1. solid C3H9B3Cl9N3Si3 (SMILES Cl[Si](Cl)(Cl)CB1NB(C[Si](Cl)(Cl)Cl)NB(C[Si](Cl)(Cl)Cl)N1), molecular solid crystallizing in R3c, primitive cell containing 2 formula units: r2SCAN+rVV10//rev-vdW-DF2 (remark: the same calculation in rev-vdW-DF2 missed its lab check on differences between like compounds; melting and decomposition are ignored) base-10 logarithm of the vapor pressure in Pa at 25 °C -7.7, base-10 logarithm of the vapor pressure in Pa at 150 °C 0.0, base-10 logarithm of the vapor pressure in Pa at 200 °C 1.9, base-10 logarithm of the vapor pressure in Pa at 250 °C 3.5, sublimation temperature at 1 Torr vapor pressure 479 K
2. solid In(C8H18PS2)3 (C8H18PS2 has SMILES CC(C)CP(=S)([S-])CC(C)C), molecular solid crystallizing in R-3, primitive cell containing 2 formula units: r2SCAN+rVV10//rev-vdW-DF2 (remark: the same calculation in rev-vdW-DF2 missed its lab check on differences between like compounds; melting and decomposition are ignored) base-10 logarithm of the vapor pressure in Pa at 25 °C -15.5, base-10 logarithm of the vapor pressure in Pa at 275 °C 0.6, base-10 logarithm of the vapor pressure in Pa at 325 °C 2.1, base-10 logarithm of the vapor pressure in Pa at 375 °C 3.5, sublimation temperature at 1 Torr vapor pressure 598 K
3. solid Ir(cod)(C5H5), molecular crystal, space group P21/c, Z = 4 in the primitive cell, hypothetical structure based on the Co analogue: rev-vdW-DF2 (remark: this method missed its lab check on differences between like compounds; melting and decomposition are ignored; this method overstates metal-organics' vapor pressures, on average over tenfold; this functional's sublimation energies depend on the pseudopotentials) base-10 logarithm of the vapor pressure in Pa at 25 °C -1.7, base-10 logarithm of the vapor pressure in Pa at 50 °C -0.3, base-10 logarithm of the vapor pressure in Pa at 100 °C 1.8, base-10 logarithm of the vapor pressure in Pa at 150 °C 3.5, sublimation temperature at 1 Torr vapor pressure 381 K
4. solid Pt(cod)(Me)Br, crystal of discrete molecules, P212121, 4 f.u. per primitive cell: r2SCAN-D4//rev-vdW-DF2 (remark: the same calculation in rev-vdW-DF2 missed its lab check on differences between like compounds; melting and decomposition are ignored; this method overstates metal-organics' vapor pressures, on average over tenfold) base-10 logarithm of the vapor pressure in Pa at 25 °C -2.4, base-10 logarithm of the vapor pressure in Pa at 125 °C 2.0, base-10 logarithm of the vapor pressure in Pa at 175 °C 3.5, base-10 logarithm of the vapor pressure in Pa at 225 °C 4.6, sublimation temperature at 1 Torr vapor pressure 401 K
5. solid Cr(C6H7N)(CO)3 (C6H7N has SMILES Nc1ccccc1), molecular crystal, space group P-1, 2 formula units per primitive cell: rev-vdW-DF2 (remark: this method missed its lab check on differences between like compounds; melting and decomposition are ignored; this method overstates metal-organics' vapor pressures, on average over tenfold; this functional's sublimation energies depend on the pseudopotentials) base-10 logarithm of the vapor pressure in Pa at 25 °C -4.6, base-10 logarithm of the vapor pressure in Pa at 125 °C 0.6, base-10 logarithm of the vapor pressure in Pa at 175 °C 2.3, base-10 logarithm of the vapor pressure in Pa at 225 °C 3.6, sublimation temperature at 1 Torr vapor pressure 444 K
6. solid phase of Fe(C6H4NS)(C5H5), molecular solid, orthorhombic Pnma, 4 formula units per unit cell: rev-vdW-DF2 (remark: this method missed its lab check on differences between like compounds; melting and decomposition are ignored; this method overstates metal-organics' vapor pressures, on average over tenfold; this functional's sublimation energies depend on the pseudopotentials) base-10 logarithm of the vapor pressure in Pa at 25 °C -2.1, base-10 logarithm of the vapor pressure in Pa at 75 °C 0.5, base-10 logarithm of the vapor pressure in Pa at 125 °C 2.4, base-10 logarithm of the vapor pressure in Pa at 175 °C 3.9, sublimation temperature at 1 Torr vapor pressure 390 K
7. solid Al3(C6H18PSi2)3H6 (C6H18PSi2 has SMILES C[Si](C)(C)[P-][Si](C)(C)C), molecular crystal, space group P63: PBE0-D4//rev-vdW-DF2 (remark: the same calculation in rev-vdW-DF2 missed its lab check on differences between like compounds; melting and decomposition are ignored; this method overstates metal-organics' vapor pressures, on average over tenfold) base-10 logarithm of the vapor pressure in Pa at 25 °C -5.5, base-10 logarithm of the vapor pressure in Pa at 200 °C 3.5, base-10 logarithm of the vapor pressure in Pa at 250 °C 4.9, base-10 logarithm of the vapor pressure in Pa at 300 °C 6.1, sublimation temperature at 1 Torr vapor pressure 434 K
8. solid Fe(C5H4I)(C5H5) (C5H4I has SMILES Ic1cc[cH-]c1), molecular crystal, space group Pc, 4 formula units per primitive cell: r2SCAN+rVV10//rev-vdW-DF2 (remark: the same calculation in rev-vdW-DF2 missed its lab check on differences between like compounds; melting and decomposition are ignored) base-10 logarithm of the vapor pressure in Pa at 25 °C -0.6, base-10 logarithm of the vapor pressure in Pa at 75 °C 1.7, base-10 logarithm of the vapor pressure in Pa at 125 °C 3.3, sublimation temperature at 1 Torr vapor pressure 361 K
9. solid Fe(C9H14P)(C5H5) (C9H14P has SMILES CC(C)(C)[PH+]=C1C=CC=C1), crystal of discrete molecules, P212121, 4 f.u. per primitive cell: rev-vdW-DF2 (remark: this method missed its lab check on differences between like compounds; melting and decomposition are ignored; this method overstates metal-organics' vapor pressures, on average over tenfold; this functional's sublimation energies depend on the pseudopotentials) base-10 logarithm of the vapor pressure in Pa at 25 °C -1.2, base-10 logarithm of the vapor pressure in Pa at 50 °C 0.2, base-10 logarithm of the vapor pressure in Pa at 100 °C 2.4, base-10 logarithm of the vapor pressure in Pa at 150 °C 4.1, sublimation temperature at 1 Torr vapor pressure 366 K
10. solid Pd(C12H28NP2Te2)2 (C12H28NP2Te2 has SMILES CC(C)P(=[Te])(N=P([Te-])(C(C)C)C(C)C)C(C)C), P-1 phase, molecular solid, 1 formula unit in each primitive cell: rev-vdW-DF2 (remark: this method missed its lab check on differences between like compounds; melting and decomposition are ignored; this method overstates metal-organics' vapor pressures, on average over tenfold; a very soft mode may overstate the entropy and pressure; this functional's sublimation energies depend on the pseudopotentials) base-10 logarithm of the vapor pressure in Pa at 25 °C -19.4, base-10 logarithm of the vapor pressure in Pa at 350 °C 1.1, base-10 logarithm of the vapor pressure in Pa at 400 °C 2.4, base-10 logarithm of the vapor pressure in Pa at 450 °C 3.6, sublimation temperature at 1 Torr vapor pressure 662 K
11. solid Ag2(thd)2(PEt3)2, molecular solid crystallizing in P-1, primitive cell containing 2 formula units: PBE0-D4//rev-vdW-DF2 (remark: the same calculation in rev-vdW-DF2 missed its lab check on differences between like compounds; melting and decomposition are ignored; this method overstates metal-organics' vapor pressures, on average over tenfold; a very soft mode may overstate the entropy and pressure) base-10 logarithm of the vapor pressure in Pa at 25 °C -3.8, base-10 logarithm of the vapor pressure in Pa at 125 °C 1.9, base-10 logarithm of the vapor pressure in Pa at 175 °C 3.8, base-10 logarithm of the vapor pressure in Pa at 225 °C 5.3, sublimation temperature at 1 Torr vapor pressure 402 K
12. solid Pd(C11H5F6N2)(acac) (C11H5F6N2 has SMILES FC(F)(F)c1cc(C(F)(F)F)c(-c2ccccn2)[n-]1), molecular solid crystallizing in P-1, primitive cell containing 2 formula units: r2SCAN-D4//rev-vdW-DF2 (remark: the same calculation in rev-vdW-DF2 missed its lab check on differences between like compounds; melting and decomposition are ignored; this method overstates metal-organics' vapor pressures, on average over tenfold) base-10 logarithm of the vapor pressure in Pa at 25 °C -7.2, base-10 logarithm of the vapor pressure in Pa at 150 °C 0.2, base-10 logarithm of the vapor pressure in Pa at 200 °C 2.0, base-10 logarithm of the vapor pressure in Pa at 250 °C 3.5, sublimation temperature at 1 Torr vapor pressure 477 K
13. solid Rh2(C11H19N2)4 (C11H19N2 has SMILES CC(C)(C)c1cc(C(C)(C)C)[n-]n1), molecular solid crystallizing in C2/c, primitive cell containing 2 formula units: r2SCAN+rVV10//rev-vdW-DF2 (remark: the same calculation in rev-vdW-DF2 missed its lab check on differences between like compounds; melting and decomposition are ignored) base-10 logarithm of the vapor pressure in Pa at 25 °C -14.2, base-10 logarithm of the vapor pressure in Pa at 275 °C 0.5, base-10 logarithm of the vapor pressure in Pa at 325 °C 1.9, base-10 logarithm of the vapor pressure in Pa at 375 °C 3.1, sublimation temperature at 1 Torr vapor pressure 608 K
14. solid Os(C7H10)(C6H6) (C7H10 has SMILES CC1=CCCC=C1), molecular crystal in P212121, 4 formula units in the primitive cell, hypothetical structure modelled on the Ru analogue: PBE0-D4//rev-vdW-DF2 (remark: the same calculation in rev-vdW-DF2 missed its lab check on differences between like compounds; melting and decomposition are ignored; this method overstates metal-organics' vapor pressures, on average over tenfold) base-10 logarithm of the vapor pressure in Pa at 25 °C 0.7, base-10 logarithm of the vapor pressure in Pa at 50 °C 1.9, base-10 logarithm of the vapor pressure in Pa at 100 °C 3.7, base-10 logarithm of the vapor pressure in Pa at 150 °C 5.2, sublimation temperature at 1 Torr vapor pressure 329 K
15. solid In2(dmae)2(Me)4, molecular crystal, space group Pna21: r2SCAN+rVV10//rev-vdW-DF2 (remark: the same calculation in rev-vdW-DF2 missed its lab check on differences between like compounds; melting and decomposition are ignored) base-10 logarithm of the vapor pressure in Pa at 25 °C -3.5, base-10 logarithm of the vapor pressure in Pa at 50 °C -1.9, base-10 logarithm of the vapor pressure in Pa at 100 °C 0.8, base-10 logarithm of the vapor pressure in Pa at 150 °C 2.8, sublimation temperature at 1 Torr vapor pressure 405 K
16. solid In2(C4H11OSi)2(CH2SiMe3)4 (C4H11OSi has SMILES C[Si](C)(C)C[O-], CH2SiMe3 has SMILES C[Si](C)(C)[CH2-]), molecular crystal, space group P-1, Z = 2 in the primitive cell, hypothetical structure based on the Ga analogue: r2SCAN-D4//rev-vdW-DF2 (remark: the same calculation in rev-vdW-DF2 missed its lab check on differences between like compounds; melting and decomposition are ignored; this method overstates metal-organics' vapor pressures, on average over tenfold; a very soft mode may overstate the entropy and pressure) base-10 logarithm of the vapor pressure in Pa at 25 °C -3.3, base-10 logarithm of the vapor pressure in Pa at 125 °C 2.9, base-10 logarithm of the vapor pressure in Pa at 175 °C 4.9, base-10 logarithm of the vapor pressure in Pa at 225 °C 6.5, sublimation temperature at 1 Torr vapor pressure 383 K
17. solid Al2(NHtBu)2(NMe2)4, molecular solid crystallizing in P21/c, primitive cell containing 2 formula units: r2SCAN+rVV10//rev-vdW-DF2 (remark: the same calculation in rev-vdW-DF2 missed its lab check on differences between like compounds; melting and decomposition are ignored) base-10 logarithm of the vapor pressure in Pa at 25 °C -6.5, base-10 logarithm of the vapor pressure in Pa at 125 °C -0.5, base-10 logarithm of the vapor pressure in Pa at 175 °C 1.5, base-10 logarithm of the vapor pressure in Pa at 225 °C 3.1, sublimation temperature at 1 Torr vapor pressure 465 K
18. solid C4H14B2Cl6N2Si2 (SMILES C[Si](C)(Cl)[NH+]1[B-](Cl)(Cl)[NH+]([Si](C)(C)Cl)[B-]1(Cl)Cl), molecular solid, Pbca (No. 61), 4 formula units per unit cell: r2SCAN-D4//rev-vdW-DF2 (remark: the same calculation in rev-vdW-DF2 missed its lab check on differences between like compounds; melting and decomposition are ignored) base-10 logarithm of the vapor pressure in Pa at 25 °C -0.8, base-10 logarithm of the vapor pressure in Pa at 100 °C 2.7, base-10 logarithm of the vapor pressure in Pa at 150 °C 4.4, base-10 logarithm of the vapor pressure in Pa at 200 °C 5.7, sublimation temperature at 1 Torr vapor pressure 357 K
19. solid Mo(C4H7)(C5H5)(CO)2 (C4H7 has SMILES C=C([CH2-])C), molecular crystal, space group P21/c, 4 formula units per primitive cell, hypothetical packing copied from the Cr analogue: r2SCAN+rVV10//rev-vdW-DF2 (remark: the same calculation in rev-vdW-DF2 missed its lab check on differences between like compounds; melting and decomposition are ignored) base-10 logarithm of the vapor pressure in Pa at 25 °C -1.9, base-10 logarithm of the vapor pressure in Pa at 50 °C -0.5, base-10 logarithm of the vapor pressure in Pa at 100 °C 1.6, base-10 logarithm of the vapor pressure in Pa at 150 °C 3.3, sublimation temperature at 1 Torr vapor pressure 386 K
20. Lu(iPr-guan)3 in the solid state, molecular crystal, space group P-1, Z = 2 in the primitive cell, hypothetical structure based on the Er analogue: PBE0-D4//rev-vdW-DF2 (remark: the same calculation in rev-vdW-DF2 missed its lab check on differences between like compounds; melting and decomposition are ignored; this method overstates metal-organics' vapor pressures, on average over tenfold) base-10 logarithm of the vapor pressure in Pa at 25 °C -1.9, base-10 logarithm of the vapor pressure in Pa at 150 °C 4.0, base-10 logarithm of the vapor pressure in Pa at 200 °C 5.5, base-10 logarithm of the vapor pressure in Pa at 250 °C 6.7, sublimation temperature at 1 Torr vapor pressure 373 K
21. solid Pd(C8H8F6NO2)2 (C8H8F6NO2 has SMILES COCCN=C(C=C([O-])C(F)(F)F)C(F)(F)F), molecular crystal, P-1, Z = 2 (primitive cell), ordered model of the disordered structure: rev-vdW-DF2 (remark: this method missed its lab check on differences between like compounds; melting and decomposition are ignored; this method overstates metal-organics' vapor pressures, on average over tenfold; this functional's sublimation energies depend on the pseudopotentials) base-10 logarithm of the vapor pressure in Pa at 25 °C -4.6, base-10 logarithm of the vapor pressure in Pa at 100 °C 0.1, base-10 logarithm of the vapor pressure in Pa at 150 °C 2.3, base-10 logarithm of the vapor pressure in Pa at 200 °C 4.0, sublimation temperature at 1 Torr vapor pressure 418 K
22. solid Cu(C14H28N3OS)2 (C14H28N3OS has SMILES CC(C)N(C(=O)N=C([S-])N(C(C)C)C(C)C)C(C)C), P-1 phase, molecular solid, 1 formula unit in each primitive cell: r2SCAN-D4//rev-vdW-DF2 (remark: the same calculation in rev-vdW-DF2 missed its lab check on differences between like compounds; melting and decomposition are ignored; this method overstates metal-organics' vapor pressures, on average over tenfold; a very soft mode may overstate the entropy and pressure) base-10 logarithm of the vapor pressure in Pa at 25 °C -10.4, base-10 logarithm of the vapor pressure in Pa at 225 °C 2.4, base-10 logarithm of the vapor pressure in Pa at 275 °C 4.1, base-10 logarithm of the vapor pressure in Pa at 325 °C 5.5, sublimation temperature at 1 Torr vapor pressure 492 K
23. solid Bi(C7H14NS2)3 (C7H14NS2 has SMILES CCCCN(CC)C(=S)[S-]), molecular solid crystallizing in P-1, primitive cell containing 2 formula units: rev-vdW-DF2 (remark: this method missed its lab check on differences between like compounds; melting and decomposition are ignored; this method overstates metal-organics' vapor pressures, on average over tenfold; a very soft mode may overstate the entropy and pressure; this functional's sublimation energies depend on the pseudopotentials) base-10 logarithm of the vapor pressure in Pa at 25 °C -22.5, base-10 logarithm of the vapor pressure in Pa at 350 °C 0.8, base-10 logarithm of the vapor pressure in Pa at 400 °C 2.4, base-10 logarithm of the vapor pressure in Pa at 450 °C 3.7, sublimation temperature at 1 Torr vapor pressure 665 K
24. solid In(C7H14NOS)3 (C7H14NOS has SMILES CC(C)N(C(=O)[S-])C(C)C), molecular crystal, space group P-1, 2 formula units per primitive cell: r2SCAN+rVV10//rev-vdW-DF2 (remark: the same calculation in rev-vdW-DF2 missed its lab check on differences between like compounds; melting and decomposition are ignored; a very soft mode may overstate the entropy and pressure) base-10 logarithm of the vapor pressure in Pa at 200 °C 0.4